Calculated properties

crystal & space group & method & formation energy from the elements [eV atom⁻¹] \\
\hline
LaCoIrP2 & I-4m2 & r2SCAN & -1.01 \\
C6H8O3 & P21/c & r²SCAN+rVV10 & -0.45 \\
SrScCu2 & P4/mmm & r2SCAN & -0.06 \\
Tl2InCl5 & C2/c & r²SCAN+rVV10 & -1.36 \\
HfMoZn4 & F-43m & r2SCAN & -0.20 \\
MoMn2PtN & P4/mmm & r2SCAN & -0.46 \\
Mn3Rh4Sn & I4/mmm & r2SCAN & -0.53 \\
Hf3Zr3IrBi2 & P-62m & r2SCAN & -0.55 \\
C12H12AgK5N2O22S4 & P-1 & r²SCAN+rVV10 & -0.93 \\
Ti3Rh2Au & P4/mmm & r2SCAN & -0.67 \\
ordered Hf0.75Ti0.25Zn & P4/mmm & r2SCAN & -0.23 \\
C6H15BaO13P3 & P-1 & r²SCAN+rVV10 & -1.23 \\
RbEu(SO4)2 & C2/c & r2SCAN & -2.13 \\
Ti2CuN & Cmcm & r2SCAN & -1.09 \\
RbHgAuSe2 & P2/c & r²SCAN+rVV10 & -0.59 \\
BiAmV2O8 & I-4m2 & r2SCAN & -2.56 \\
Tl2SeBr6 & P21/c & r²SCAN+rVV10 & -0.56 \\
C6H10N2S2 & C2/c & r²SCAN+rVV10 & -0.06 \\
Ca2PaN3 & Immm & r2SCAN & -1.66 \\
Y6GeS4 & Cmcm & r2SCAN & -1.87 \\
Pu2ClF6 & Immm & r2SCAN & -3.77 \\
AcNp2F11 & Ibam & r²SCAN+U & -4.10 \\
V4P3 & C2/m & r2SCAN & -0.92 \\
K2Tl2ZnF6 & C2/m & r2SCAN & -2.44 \\
YAgS2 & P-421m & r2SCAN & -1.56 \\
Sc5AgAl4 & P4/mmm & r2SCAN & -0.43 \\
Au6Ga2Sb & C2/m & r2SCAN & -0.04 \\
Au6SnGe2 & C2/m & r2SCAN & 0.05 \\
ThAm2O6 & P-3m1 & r2SCAN & -3.43 \\
ZnIn2Se4 & P-42m & r²SCAN+rVV10 & -0.73 \\
RbK2VF6 & P21/c & r²SCAN+U & -3.15 \\
Ba2MgThS5 & Cmc21 & r²SCAN+rVV10 & -2.24 \\